Simulation summary

LaRh4Ge2 (space group P4_2/mnm, #136), (001) slab, 9.7 Å thin film | DFT (PBEsol) | computed band gap 0.00 eV
SrB2C2 (space group I4/mcm, #140), (100) slab, 10.8 Å thin film | GAM | computed smallest direct gap 1.617 eV
AgBiOSe (space group P4/nmm, #129), (101) slab, 3.7 Å thin film | HSEsol+SOC | ionization energy 4.93 eV
Nb2Fe3Co (space group R-3m), Pt substituting for Co, 1 in 4 | DFT (r2SCAN) | density of states within about 0.4 eV of the Fermi level 1.006 states/eV per atom | spin polarisation near the Fermi level 10.43 % | net spin moment of the cell 36.51 μB | largest spin moment on one atom 2.697 μB
SrMgPt2Zn (space group I-4m2), neutral Zn-on-Mg antisite, 25-atom cell, from the pure elements | hybrid DFT (HSE06) (remark: doubtful: it includes the strain energy of another functional's geometry) | formation energy 0.33 eV
BaIr2As2 (space group I4/mmm, #139), (101) slab, 15.4 Å thin film | DFT (r2SCAN) | density of states within about 0.2 eV of the Fermi level 0.369 states/eV per atom
Mg2SeTe (space group R3m) | TASK | computed band gap 3.94 eV
Te3Se4 (space group C2/m), neutral Se-on-Te antisite (site 1 of 2), 35-atom cell | rVV10 | density of states within about 0.4 eV of the Fermi level 0.270 states/eV per atom
dimanganese boride (space group I4/mcm, #140), (100) slab, 5.0 Å thin film | DFT (PBEsol) | mean distance to the nearest neighbour 2.088 Å | distance between the film's outermost nuclei 4.116 Å | shortest distance between two atoms 2.035 Å
Cs2NbOCl5 (space group I4mm, #107), selenium-on-chlorine substitution (site 1 of 2), 1/20 substitution | r²SCAN+rVV10 | substitution energy 3.33 eV
CaRu2O6 (space group P-31m, #162), (11-20) slab, 7.8 Å thin film | SCAN+rVV10 | work function 5.22 eV
Ag4TeO4S (space group P2_13, #198), manganese-on-silver substitution (6-fold site), 1/16 substitution | MS1 (remark: doubtful: it includes the strain energy of another functional's geometry) | substitution energy -0.75 eV
InAl4As3Sb2 (space group Cm), neutral Sb vacancy (site 2 of 2), 30-atom cell | hybrid DFT (HSE06) (remark: doubtful) | computed widest gap near the Fermi level 0.351 eV
A15 Ta3Au, ruthenium-on-gold substitution, 1/8 substitution | r²SCAN+SOC (remark: doubtful: it includes the strain energy of another functional's geometry) | substitution energy -1.10 eV
Rh2ZnIn5 (space group P4_2/m, #84), (001) slab, 10.7 Å thin film | hybrid DFT (HSE06) | work function 4.30 eV
TaNi (space group P4/nmm), Mo substituting for Ta, 1 in 16 | DFT (PBEsol) | substitution energy 0.72 eV
Co5NiAl6 (space group Immm, #71) | DFT (PBEsol) | volume 11.3 Å³/atom
AuBiOSe (space group P2_1, #4), arsenic-on-selenium substitution (site 1 of 2), 1/8 substitution | DFT (PBEsol) | substitution energy 1.09 eV
Cr3PtN (space group Pm-3m, #221), tin-on-platinum substitution, with 25% tin | vdW-DF3-opt1 (remark: not the ground state; doubtful) | density of states within about 0.4 eV of the Fermi level 1.035 states/eV per atom
PbZnTe2 (space group R3m, #160), 2D slab, 3 ML | HSE06+D3 | computed smallest direct gap 1.522 eV
La2PtPdP2 (space group P-6m2, #187) | DFT (r2SCAN) | density of states within about 0.4 eV of the Fermi level 0.331 states/eV per atom
Li2EuGeS4 (space group I-42m, #121), lead-on-lithium substitution, 1/8 substitution | DFT (PBEsol) | net spin moment of the cell 27.05 μB | largest spin moment on one atom 6.801 μB
Cd2GeAs4 (space group Pnma, #62), bismuth-on-arsenic substitution (3-fold site), 1/16 substitution | hybrid DFT (HSE06) (remark: doubtful: the k-points may have missed a band edge, or a crossing of bands) | computed widest gap near the Fermi level 0.694 eV | computed gap between filled and empty levels 0.694 eV
Ga6P2As3Sb (space group Cm, #8), (010) slab, 17.9 Å thin film | hybrid DFT (HSE06) | computed band gap 1.54 eV